formula & space group & system & method & remark & formation energy [eV] \\
\hline
Zn4PtRhLa2 & #38 & neutral vacancy on the La sublattice (13-fold site), 32-atom cell, from the pure elements & DFT-PBEsol & doubtful: it relaxed to a cell whose proportions differ from the given one's by over 8% & 3.1 \\
ZnMoTa2 & #123 & neutral antisite Ta on the Zn sublattice, 32-atom cell, from the pure elements & DFT-PBEsol & - & 0.3 \\
GaZn2Rh & #123 & neutral vacancy on the Zn sublattice, 32-atom cell, from the pure elements & DFT-r2SCAN & doubtful & 0.4 \\
CaCo5Zn7 & C2 & neutral Zn-on-Co antisite (next to 4 Co and 6 Zn), 26-atom cell, from the pure elements & DFT-HSE06 & doubtful: it includes the strain energy of another functional's geometry & 0.2 \\
RhCaAsF & #129 & neutral vacancy on the F sublattice, 32-atom cell, from the pure elements & r2SCAN+SOC & doubtful: it includes the strain energy of another functional's geometry & 6.3 \\
RuWHfC & #187 & neutral vacancy on the Ru sublattice (next to 6 Hf and 6 Ru), 32-atom cell, from the pure elements & DFT-HSE06 & doubtful: it includes the strain energy of another functional's geometry & 2.5 \\
ordered PtSe1.2Te0.8 & #2 & neutral vacancy on the Pt sublattice (next to 6 Te), 30-atom cell, from the pure elements & optB88-vdW & doubtful: it includes the strain energy of another functional's geometry & 1.5 \\
Zn2MgS3 & #157 & neutral antisite S on the Zn sublattice (site 2 of 2), 36-atom cell, from the pure elements & DFT-PBEsol & - & 3.6 \\